DFT results

revPBE run on TiNi2AuZn2 (P4mm), (110) surface, 6.3 Å film finished: density of states within about 0.2 eV of the Fermi level = 0.638 states/eV per atom
GGA-PBEsol run on Zr3MoC4 (C2/m) finished: density of states within about 0.2 eV of the Fermi level = 0.347 states/eV per atom
WC run on hcp Cd (P6_3/mmc) (remark: doubtful) finished: density of states within about 0.2 eV of the Fermi level = 0.261 states/eV per atom, mean Fermi velocity = 12.84 10⁵ m/s
GGA-PBE run on (110)-oriented HfTi2N3 surface (I4/mmm), 4.4 Å slab finished: density of states within about 0.2 eV of the Fermi level = 0.499 states/eV per atom
GGA-PBE run on (001)-oriented Nb5Sb4 surface (I4/m), 5.4 Å slab finished: density of states within about 0.2 eV of the Fermi level = 0.757 states/eV per atom
r²SCAN run on Mo2CSi (Pmn2_1) finished: density of states within about 0.2 eV of the Fermi level = 0.544 states/eV per atom
GGA-PBEsol run on TaC, (110) thin film, t ≈ 9 Å, outermost Ta atoms replaced with Hf finished: density of states within about 0.2 eV of the Fermi level = 0.367 states/eV per atom
DFT-LDA run on NbRu2Al (P4/mmm), (110) surface, 6.6 Å film finished: density of states within about 0.2 eV of the Fermi level = 0.808 states/eV per atom
GGA-PBEsol run on (100)-oriented GdFeO3-type SrRuO3 surface, 5.5 Å slab finished: density of states within about 0.2 eV of the Fermi level = 0.860 states/eV per atom
AM05 run on TiNbSi4 (Amm2) finished: density of states within about 0.2 eV of the Fermi level = 0.414 states/eV per atom
GGA-PBE run on rocksalt HfN finished: density of states within about 0.2 eV of the Fermi level = 0.311 states/eV per atom, mean Fermi velocity = 10.71 10⁵ m/s
DFT-LDA run on (010)-oriented Na6ZnSn2 surface (C2/m), 5.4 Å slab finished: density of states within about 0.2 eV of the Fermi level = 0.162 states/eV per atom
GGA-PBE run on (010)-oriented orthorhombic Cu2GeSe3 surface, 11.9 Å slab (remark: doubtful) finished: density of states within about 0.2 eV of the Fermi level = 0.149 states/eV per atom
GGA-PBE run on K2WCl6 (Fm-3m) finished: density of states within about 0.2 eV of the Fermi level = 1.218 states/eV per atom
GGA-PBEsol run on (10-10)-oriented Co3Cu3Al2 surface (R-3m), 3.5 Å slab finished: density of states within about 0.2 eV of the Fermi level = 0.764 states/eV per atom, spin polarisation near the Fermi level = -36.62 %, largest spin moment on one atom = 1.418 μB
optB86b-vdW run on (110)-oriented CsCl-type FeAl surface, 10.2 Å slab finished: density of states within about 0.2 eV of the Fermi level = 1.051 states/eV per atom, spin polarisation near the Fermi level = -54.50 %, largest spin moment on one atom = 1.913 μB
GGA-PBE run on PdTe, (11-20) thin film, ca. 10 Å thick finished: density of states within about 0.2 eV of the Fermi level = 0.596 states/eV per atom
GGA-PBE run on Ti2Sn (P6_3/mmc) (remark: doubtful) finished: density of states within about 0.2 eV of the Fermi level = 0.547 states/eV per atom
RPBE run on PtCuAl (Ima2), (010) surface, 13.1 Å film finished: density of states within about 0.2 eV of the Fermi level = 0.317 states/eV per atom
PBE+D3(BJ) run on NbSnS2Se2 (P2/m) (remark: doubtful: the cell's symmetry or starting geometry may have kept it from a lower structure) finished: density of states within about 0.2 eV of the Fermi level = 0.461 states/eV per atom
GGA-PBEsol run on Ca3Au (Pnma), (010) surface, 9.7 Å film finished: density of states within about 0.2 eV of the Fermi level = 0.905 states/eV per atom
PBE+D2 run on (100)-oriented MnP-type NiSi surface, 15.3 Å slab finished: density of states within about 0.2 eV of the Fermi level = 0.403 states/eV per atom
WC run on (100)-oriented TiMoSi2 surface (Pmn2_1), 7.9 Å slab finished: density of states within about 0.2 eV of the Fermi level = 0.731 states/eV per atom
GGA-PBEsol run on CeNi2As2 (I4/mmm), (100) surface, 4.0 Å film (remark: doubtful) finished: density of states within about 0.2 eV of the Fermi level = 1.967 states/eV per atom, largest spin moment on one atom = 0.669 μB